Relaxed structures from a DFT study of As on Ga's site at the P core of the perfect 60° dislocation in GaP (F-43m)

They can include metastable forms and reference structures, such as a clean host or a free molecule. Learned potentials proposed many of the starting structures, and made any amorphous part.

The defect in the dipole's cell (AsGa287P288, charge +1, net moment 1 μB), relaxed in r2SCAN:
576
Lattice="18.2202 -18.9769 -0.8794 21.7806 18.9769 0.4988 0 0 15.4207" pbc="T T T"
P 23.849 -0.413 -0.22
P 22.118 -3.563 0.006
Ga 17.619 -2.765 -0.009
Ga 24.334 -2.756 0.01
P 20.066 -6.721 0.147
Ga 22.283 -5.931 0.129
P 15.466 -3.601 0.075
P 19.867 -16.213 0.183
Ga 15.509 -15.414 0.243
Ga 22.16 -15.423 0.178
P 22.308 -13.048 0.212
Ga 24.577 -12.276 0.236
Ga 17.869 -12.247 0.243
P 17.907 -9.885 0.246
P 24.625 -9.879 0.215
Ga 20.123 -9.088 0.204
P 26.879 -6.645 0.194
Ga 15.634 -5.951 0.204
P 29.165 -3.29 0.178
P 10.658 -0.65 0.226
P 15.654 -13.055 0.301
Ga 26.877 -9.067 0.258
Ga 29.132 -5.752 0.258
Ga 13.526 -9.119 0.357
P 13.468 -6.789 0.358
Ga 11.18 -2.932 0.36
P 11.329 -9.891 0.479
Ga 31.621 -2.63 0.47
Ga 9.097 -6.122 0.58
P 38.897 -0.42 0.631
P 6.881 -6.791 0.691
P 9.08 -3.824 0.692
P 32.251 -0.309 0.704
Ga 34.563 0.43 0.664
Ga 4.974 -2.761 0.835
P 35.067 2.764 0.802
Ga 33.122 6.772 0.921
P 5.534 -0.439 1.023
Ga 7.87 0.343 1.042
Ga 1.178 0.42 1.004
Ga 30.91 3.812 0.962
P 30.899 6.108 1.019
P 8.507 2.653 1.11
P 28.752 3.004 1.116
Ga 28.668 9.872 1.121
Ga 10.933 3.344 1.249
P 10.889 5.79 1.221
Ga 26.501 6.802 1.196
P 13.136 9.094 1.238
P 26.462 9.126 1.214
P 24.339 5.947 1.308
Ga 13.137 6.672 1.289
P 19.875 9.081 1.332
Ga 15.392 9.883 1.307
Ga 22.091 9.883 1.305
P 22.143 12.245 1.333
P 15.45 12.275 1.311
Ga 24.357 13.058 1.292
P 15.635 2.737 1.426
Ga 17.849 3.55 1.448
Ga 24.466 3.598 1.367
P 17.701 5.92 1.365
Ga 19.918 6.715 1.359
Ga 17.72 13.038 1.352
P 17.913 15.407 1.412
P 24.528 15.416 1.369
Ga 20.197 16.215 1.419
P 13.863 -0.497 1.529
P 22.317 2.752 1.456
Ga 16.02 0.38 1.605
P 20.524 -0.421 1.686
P 27.161 -0.337 1.706
Ga 22.694 0.405 1.668
P 18.754 -3.571 1.94
Ga 20.943 -2.768 1.905
P 25.571 -3.51 1.98
Ga 14.341 -2.807 1.981
Ga 27.826 -2.653 2.034
Ga 29.073 0.871 1.963
Ga 18.797 -15.406 2.12
Ga 21.199 -12.25 2.142
P 21.246 -9.877 2.132
Ga 23.484 -9.089 2.133
P 16.743 -6.737 2.133
P 23.447 -6.707 2.071
Ga 18.934 -5.932 2.067
Ga 25.683 -5.893 2.098
P 16.549 -16.229 2.156
P 18.958 -13.042 2.162
Ga 14.601 -12.237 2.243
P 27.999 -9.91 2.204
Ga 16.81 -9.091 2.179
P 30.265 -6.61 2.215
P 14.614 -9.897 2.271
Ga 12.367 -6.026 2.298
P 12.244 -3.703 2.278
Ga 10.225 -9.151 2.426
Ga 32.555 -5.881 2.354
P 32.712 -3.493 2.404
P 10.195 -6.841 2.482
Ga 35.059 -2.748 2.465
Ga 5.837 -5.977 2.64
P 35.577 -0.413 2.579
Ga 37.865 0.406 2.567
P 5.922 -3.637 2.738
Ga 8.127 -2.967 2.67
Ga 31.365 0.694 2.673
Ga 34.105 3.648 2.749
P 34.178 5.977 2.828
P 2.214 -0.402 2.924
P 31.904 2.966 2.859
P 8.741 -0.697 2.986
Ga 4.506 0.408 2.952
P 5.02 2.747 2.991
Ga 7.366 3.484 3.036
Ga 29.807 6.835 2.97
P 29.775 9.143 3.026
Ga 27.653 3.76 3.065
P 7.471 5.878 3.052
P 27.612 6.071 3.106
Ga 9.754 6.637 3.128
Ga 12.01 9.932 3.145
P 12.179 2.626 3.215
P 14.309 5.896 3.239
Ga 23.232 6.736 3.239
P 16.521 9.084 3.242
P 23.185 9.09 3.225
Ga 25.378 9.906 3.157
P 25.408 12.247 3.204
Ga 12.623 0.262 3.349
P 25.574 2.804 3.3
Ga 14.419 3.508 3.311
P 21.041 5.922 3.291
Ga 16.549 6.703 3.279
Ga 18.761 9.871 3.259
P 18.823 12.241 3.276
Ga 21.063 13.042 3.271
P 21.258 15.406 3.333
Ga 23.504 16.236 3.313
P 19.006 2.751 3.398
Ga 21.193 3.561 3.37
P 17.186 -0.422 3.58
P 23.849 -0.414 3.635
Ga 19.365 0.397 3.576
Ga 25.98 0.48 3.588
Ga 17.614 -2.764 3.845
P 15.46 -3.599 3.928
P 22.118 -3.564 3.861
Ga 24.334 -2.756 3.865
P 19.86 -16.211 4.042
Ga 22.146 -15.412 4.041
P 20.066 -6.723 4.002
P 26.879 -6.646 4.049
Ga 22.283 -5.933 3.984
P 29.164 -3.291 4.033
Ga 15.513 -15.415 4.097
P 22.304 -13.041 4.072
Ga 24.573 -12.273 4.092
Ga 17.871 -12.249 4.098
P 17.908 -9.887 4.101
P 24.623 -9.878 4.071
Ga 20.124 -9.091 4.059
Ga 26.877 -9.069 4.112
Ga 15.631 -5.949 4.059
Ga 29.131 -5.754 4.112
P 10.644 -0.657 4.096
P 15.656 -13.056 4.155
Ga 13.525 -9.115 4.211
P 13.464 -6.784 4.212
Ga 11.174 -2.926 4.23
P 11.327 -9.887 4.333
Ga 31.62 -2.63 4.324
Ga 9.099 -6.127 4.439
P 6.88 -6.787 4.543
P 38.897 -0.419 4.485
Ga 34.564 0.43 4.517
P 9.084 -3.836 4.559
P 32.251 -0.309 4.558
Ga 4.972 -2.754 4.691
P 35.069 2.763 4.656
Ga 30.91 3.812 4.817
Ga 33.122 6.775 4.775
P 5.521 -0.435 4.884
Ga 7.865 0.31 4.901
Ga 1.177 0.422 4.857
P 30.899 6.107 4.874
P 8.494 2.636 4.965
P 28.753 3.004 4.97
Ga 28.667 9.875 4.974
Ga 10.914 3.333 5.1
P 10.884 5.783 5.075
Ga 13.131 6.667 5.144
Ga 26.501 6.803 5.05
P 13.134 9.09 5.092
P 26.462 9.128 5.068
Ga 24.357 13.061 5.147
Ga 24.466 3.599 5.222
P 17.697 5.917 5.219
P 24.34 5.948 5.162
Ga 19.915 6.714 5.213
P 19.874 9.08 5.186
Ga 15.39 9.881 5.161
Ga 22.09 9.883 5.16
P 22.143 12.245 5.188
P 15.45 12.273 5.166
Ga 17.721 13.038 5.206
P 24.527 15.418 5.225
P 15.625 2.733 5.276
P 22.318 2.752 5.311
Ga 17.842 3.547 5.301
P 17.915 15.407 5.265
Ga 20.201 16.215 5.27
P 13.843 -0.5 5.385
P 20.523 -0.421 5.541
Ga 16.003 0.375 5.462
Ga 22.693 0.405 5.523
P 27.161 -0.337 5.561
P 18.753 -3.571 5.793
P 25.572 -3.51 5.835
Ga 14.339 -2.804 5.838
Ga 20.942 -2.769 5.759
Ga 29.074 0.87 5.817
P 23.447 -6.707 5.927
Ga 18.934 -5.932 5.921
Ga 27.826 -2.653 5.889
P 16.549 -16.23 6.013
Ga 18.796 -15.406 5.981
P 18.958 -13.042 6.02
Ga 21.198 -12.249 6.003
P 21.245 -9.877 5.991
Ga 16.809 -9.091 6.033
Ga 23.484 -9.088 5.989
P 16.742 -6.737 5.987
Ga 25.683 -5.894 5.952
Ga 14.601 -12.237 6.096
P 14.614 -9.896 6.124
P 27.998 -9.911 6.059
P 30.265 -6.611 6.069
P 12.245 -3.707 6.138
Ga 12.366 -6.028 6.156
Ga 32.554 -5.881 6.207
Ga 10.225 -9.153 6.284
P 10.195 -6.845 6.343
P 32.711 -3.493 6.258
Ga 35.058 -2.748 6.317
P 35.575 -0.413 6.434
Ga 37.862 0.406 6.421
Ga 5.837 -5.977 6.492
Ga 8.127 -2.969 6.529
Ga 31.366 0.694 6.528
P 5.921 -3.638 6.592
Ga 34.106 3.648 6.603
P 31.904 2.966 6.714
P 34.178 5.976 6.681
P 2.204 -0.402 6.782
Ga 4.492 0.412 6.801
P 5.015 2.748 6.848
Ga 29.807 6.833 6.824
P 8.737 -0.699 6.869
Ga 7.361 3.484 6.881
Ga 27.653 3.759 6.919
P 7.469 5.878 6.907
P 29.775 9.141 6.878
P 27.612 6.07 6.96
Ga 9.753 6.635 6.98
Ga 12.01 9.931 6.999
Ga 25.377 9.905 7.011
P 12.173 2.62 7.067
P 14.307 5.892 7.093
P 21.041 5.922 7.144
Ga 16.547 6.7 7.133
Ga 23.231 6.735 7.093
P 16.52 9.082 7.097
P 23.185 9.089 7.08
Ga 18.76 9.869 7.114
P 18.821 12.24 7.13
P 25.408 12.247 7.058
Ga 21.061 13.041 7.125
Ga 12.603 0.252 7.214
P 19.005 2.75 7.25
P 25.574 2.803 7.154
Ga 14.414 3.503 7.164
Ga 21.192 3.561 7.223
P 21.254 15.405 7.188
Ga 23.5 16.236 7.166
P 17.184 -0.423 7.433
Ga 19.363 0.396 7.43
Ga 25.981 0.479 7.442
P 23.849 -0.414 7.489
P 22.118 -3.563 7.715
Ga 17.615 -2.765 7.7
Ga 24.334 -2.756 7.719
Ga 22.283 -5.932 7.838
P 15.462 -3.599 7.783
P 19.864 -16.213 7.902
Ga 22.156 -15.42 7.906
P 22.306 -13.046 7.932
Ga 24.575 -12.276 7.949
P 24.624 -9.879 7.928
Ga 20.123 -9.088 7.914
P 20.065 -6.722 7.857
P 26.879 -6.645 7.903
Ga 15.632 -5.949 7.915
P 29.165 -3.29 7.888
Ga 15.51 -15.415 7.953
P 15.654 -13.055 8.01
Ga 17.869 -12.247 7.954
P 17.907 -9.886 7.955
Ga 26.877 -9.067 7.966
Ga 29.132 -5.753 7.966
P 10.63 -0.667 8.004
Ga 13.526 -9.118 8.066
P 13.466 -6.788 8.066
Ga 11.176 -2.934 8.088
P 11.329 -9.893 8.187
Ga 31.621 -2.63 8.179
Ga 9.097 -6.13 8.299
P 38.888 -0.42 8.341
P 6.88 -6.795 8.393
P 9.081 -3.835 8.422
P 32.251 -0.309 8.413
Ga 34.563 0.43 8.373
Ga 4.966 -2.764 8.541
P 35.067 2.764 8.512
Ga 33.123 6.771 8.63
P 5.503 -0.439 8.738
Ga 7.821 0.337 8.746
Ga 1.164 0.422 8.711
Ga 30.91 3.812 8.672
P 30.899 6.107 8.729
P 8.495 2.644 8.819
P 28.753 3.004 8.825
Ga 28.668 9.868 8.827
P 10.886 5.786 8.93
Ga 26.5 6.8 8.904
P 13.135 9.091 8.947
P 26.461 9.124 8.921
Ga 10.925 3.338 8.954
P 24.339 5.946 9.017
Ga 13.135 6.668 8.999
P 19.874 9.079 9.041
Ga 15.391 9.881 9.016
Ga 22.09 9.881 9.015
P 22.141 12.243 9.043
P 15.448 12.273 9.02
Ga 24.355 13.056 9.001
P 15.632 2.733 9.126
Ga 24.465 3.597 9.076
P 17.699 5.917 9.072
Ga 19.917 6.713 9.067
Ga 17.719 13.037 9.06
P 17.91 15.406 9.119
P 24.522 15.414 9.079
Ga 20.193 16.214 9.123
P 13.847 -0.501 9.241
P 22.316 2.751 9.165
Ga 17.847 3.547 9.153
Ga 16.008 0.375 9.317
P 20.523 -0.421 9.394
P 27.161 -0.337 9.416
Ga 22.693 0.405 9.377
P 18.755 -3.57 9.648
Ga 20.943 -2.768 9.614
P 25.572 -3.51 9.69
Ga 14.345 -2.805 9.695
Ga 27.827 -2.653 9.744
Ga 29.074 0.87 9.672
Ga 18.792 -15.405 9.835
P 21.245 -9.875 9.845
Ga 23.483 -9.087 9.843
P 16.743 -6.738 9.841
P 23.447 -6.706 9.782
Ga 18.934 -5.931 9.777
Ga 25.683 -5.893 9.807
P 16.546 -16.229 9.868
P 18.956 -13.041 9.875
Ga 21.196 -12.246 9.857
P 28.001 -9.905 9.913
Ga 16.81 -9.091 9.888
P 30.266 -6.607 9.924
Ga 14.601 -12.238 9.952
P 14.615 -9.898 9.979
Ga 12.37 -6.036 10.012
P 12.254 -3.713 9.991
Ga 10.227 -9.162 10.137
Ga 32.556 -5.879 10.063
P 32.712 -3.492 10.114
P 10.199 -6.855 10.194
Ga 35.059 -2.747 10.174
Ga 5.838 -5.994 10.342
P 35.574 -0.412 10.29
Ga 37.861 0.406 10.278
P 5.913 -3.655 10.441
Ga 8.119 -2.98 10.395
Ga 31.365 0.694 10.383
Ga 34.105 3.647 10.459
P 34.178 5.975 10.537
P 2.185 -0.407 10.637
Ga 4.465 0.404 10.644
P 31.903 2.965 10.57
P 8.796 -0.674 10.72
P 5.033 2.734 10.716
Ga 7.386 3.488 10.742
Ga 29.806 6.832 10.679
P 29.774 9.141 10.735
Ga 27.653 3.759 10.775
P 7.477 5.881 10.768
P 27.611 6.069 10.816
Ga 9.762 6.645 10.835
P 12.199 2.638 10.92
P 14.315 5.899 10.948
Ga 23.231 6.733 10.948
P 23.183 9.086 10.935
Ga 12.013 9.936 10.854
Ga 25.377 9.899 10.864
P 25.405 12.24 10.912
P 25.574 2.803 11.01
Ga 14.437 3.511 11.015
P 21.04 5.92 11
Ga 16.553 6.704 10.987
P 16.522 9.085 10.952
Ga 18.761 9.869 10.968
P 18.818 12.24 10.985
Ga 21.057 13.038 10.978
P 21.243 15.402 11.041
Ga 23.486 16.228 11.016
Ga 12.633 0.278 11.074
P 19.005 2.75 11.106
Ga 21.192 3.56 11.079
P 17.189 -0.424 11.287
P 23.849 -0.414 11.344
Ga 19.367 0.396 11.284
Ga 25.981 0.479 11.298
P 15.467 -3.602 11.638
P 22.118 -3.563 11.571
Ga 17.619 -2.765 11.555
Ga 24.335 -2.756 11.575
P 20.066 -6.721 11.712
Ga 22.283 -5.932 11.694
P 29.165 -3.29 11.743
P 19.862 -16.21 11.754
Ga 15.509 -15.415 11.809
Ga 22.15 -15.415 11.754
P 22.305 -13.042 11.783
Ga 24.574 -12.271 11.803
Ga 17.869 -12.247 11.809
P 17.907 -9.886 11.811
P 24.624 -9.876 11.782
Ga 20.123 -9.088 11.77
Ga 26.877 -9.066 11.823
P 26.879 -6.644 11.759
Ga 15.635 -5.952 11.77
Ga 29.132 -5.752 11.822
P 15.654 -13.055 11.866
Ga 13.527 -9.121 11.922
P 13.469 -6.792 11.922
Ga 11.188 -2.946 11.941
P 10.667 -0.663 11.858
P 11.329 -9.893 12.044
Ga 31.621 -2.63 12.035
Ga 9.1 -6.147 12.146
P 38.891 -0.418 12.198
Ga 34.563 0.43 12.229
P 6.879 -6.793 12.252
P 9.097 -3.85 12.262
P 32.251 -0.309 12.269
Ga 4.896 -2.866 12.388
P 35.067 2.763 12.368
Ga 30.909 3.811 12.528
Ga 33.122 6.771 12.486
P 5.388 -0.565 12.566
As 7.752 0.328 12.606
Ga 1.167 0.424 12.573
P 30.898 6.107 12.584
P 8.614 2.722 12.677
P 28.752 3.004 12.681
Ga 28.667 9.869 12.684
Ga 11.004 3.399 12.817
P 10.914 5.828 12.786
Ga 26.5 6.801 12.76
P 13.145 9.109 12.802
P 26.461 9.125 12.778
Ga 24.465 3.598 12.932
P 17.698 5.916 12.929
P 24.339 5.947 12.873
Ga 13.156 6.694 12.855
Ga 19.914 6.709 12.923
P 19.868 9.073 12.896
Ga 15.399 9.891 12.872
Ga 22.082 9.869 12.87
P 22.123 12.226 12.898
P 15.453 12.28 12.876
Ga 17.723 13.041 12.917
Ga 24.334 13.021 12.856
P 24.465 15.368 12.933
P 15.632 2.735 12.988
P 22.316 2.751 13.021
Ga 17.847 3.547 13.011
P 17.914 15.409 12.976
Ga 20.197 16.216 12.982
P 13.861 -0.503 13.094
P 20.525 -0.421 13.25
Ga 16.019 0.378 13.171
Ga 22.695 0.405 13.232
P 27.161 -0.337 13.271
P 18.755 -3.57 13.505
P 25.572 -3.51 13.546
Ga 14.352 -2.81 13.549
Ga 20.944 -2.768 13.47
Ga 29.073 0.87 13.529
P 23.447 -6.705 13.637
Ga 18.935 -5.931 13.632
Ga 27.827 -2.653 13.599
P 16.547 -16.229 13.723
Ga 18.793 -15.404 13.69
P 18.956 -13.041 13.729
Ga 21.197 -12.246 13.711
P 21.245 -9.875 13.7
Ga 16.81 -9.092 13.744
Ga 23.484 -9.087 13.699
P 16.744 -6.738 13.698
Ga 25.683 -5.893 13.663
Ga 14.601 -12.238 13.808
P 14.615 -9.898 13.836
P 28.001 -9.904 13.77
P 30.266 -6.607 13.781
P 12.26 -3.717 13.845
Ga 12.371 -6.039 13.865
Ga 32.556 -5.879 13.919
Ga 10.226 -9.158 13.994
P 32.713 -3.491 13.97
Ga 35.06 -2.747 14.03
P 10.197 -6.85 14.051
P 35.575 -0.412 14.146
Ga 37.861 0.406 14.136
Ga 5.837 -5.992 14.207
Ga 8.117 -2.994 14.207
Ga 31.365 0.694 14.239
P 5.909 -3.653 14.297
Ga 34.105 3.647 14.315
P 31.903 2.966 14.425
P 34.178 5.976 14.393
P 8.748 -0.703 14.541
P 2.207 -0.408 14.487
Ga 4.5 0.396 14.523
P 5.041 2.732 14.541
Ga 29.806 6.833 14.535
Ga 7.391 3.488 14.595
Ga 27.653 3.76 14.63
P 7.479 5.881 14.612
P 29.774 9.142 14.591
P 27.611 6.07 14.672
Ga 9.763 6.646 14.694
Ga 12.013 9.937 14.711
Ga 25.377 9.9 14.723
P 12.203 2.637 14.788
P 14.316 5.902 14.806
Ga 16.554 6.706 14.845
Ga 23.231 6.733 14.805
P 16.523 9.087 14.808
P 23.183 9.086 14.791
Ga 18.762 9.87 14.825
P 18.82 12.241 14.842
P 25.405 12.24 14.769
Ga 21.059 13.039 14.838
Ga 12.654 0.274 14.926
P 25.574 2.804 14.865
Ga 14.438 3.515 14.882
Ga 21.193 3.561 14.935
P 21.04 5.921 14.856
P 21.248 15.403 14.902
Ga 23.491 16.229 14.884
P 19.006 2.751 14.963
P 17.193 -0.423 15.143
Ga 19.37 0.397 15.14
Ga 25.98 0.48 15.153
